Calculated properties

| formula | case | theory | remark | reaction energy (each species adsorbed separately) [eV] |
|---|---|---|---|---|
| the reaction Rh(acac)(cod)* → Rh(cyclo[CCH2CH2CHCHCH2CH2CH])(acac)* + H* on Rh(100) | acac: acetylacetonate, cod: 1,5-cyclooctadiene | RPBE//rev-vdW-DF2 | this method puts whole depositions too far uphill | -0.36 |
| the reaction Ir(CH2CHCH2)3* + O* → Ir(CH2CHCH2)2* + CH2CH(CH2)O* on Ir(100) | - | r²SCAN+rVV10//rev-vdW-DF2 | this method puts whole depositions too far uphill | -4.25 |